DFT results

TaVPd2 in P4mm by r²SCAN → V/N 15.3 Å3/atom
IrPtRu2Ni4Si4 in I4mm by PBEsol → V/N 12.2 Å3/atom
Al5P3As2 in R3m by rSCAN → electron effective mass 0.32 m_0
Ga3Al4P6Sb in R3m by BEEF-vdW (remark: doubtful: it includes the strain energy of another functional's geometry) → E_form -0.46 eV/atom
L12 TiPd3, -0.75% (111) biaxial strain by HISS → lowest zone-center optical phonon frequency (negative if imaginary) 124.7 1/cm
V2RhSi2 in P4/mbm by PBEsol → V/N 13.0 Å3/atom
YScGe2O7 in C2 by MACE-MPA-0+D3(BJ) (machine-learned potential) → E_form -2.80 eV/atom
CaPbO3 (calcium metaplumbate) in R-3, same cell size and shape as CaSnO3 by PBE0 → theoretical minimum direct band gap 4.413 eV
LaInSi2 in P-3m1 by PET-MAD-S 1.6 (machine-learned potential) (remark: without LO-TO splitting) → highest Γ-point phonon frequency 299 1/cm
MgYNO in Pmc21 by SCAN (remark: doubtful: it includes the strain energy of another functional's geometry) → E_form -2.38 eV/atom
Cd7HgSe8 in P3m1 by PET-MAD-S 1.6 (machine-learned potential) → G_Hill 15.83 GPa, E_Hill 42.79 GPa, elastic constant C11 71.09 GPa, elastic constant C12 38.26 GPa, elastic constant C13 34.49 GPa, elastic constant C33 75.99 GPa
Zr6RhNi in Pm-3, same cell size and shape as Nb6RhNi by PBEsol → density of states within about 0.2 eV of the Fermi energy 0.983 states/eV per atom
RbMgBi in P4/nmm by TPSS → E_form -0.48 eV/atom
Nb2Ti2GeSi in P4mm by HSE06 → E_form -0.64 eV/atom
TiCoSi in P63mc by r²SCAN-L → E_form -0.66 eV/atom
Ba2Cu3AgO4 in C2/m by PBEsol → lowest zone-center optical phonon frequency (negative if imaginary) 25.90 1/cm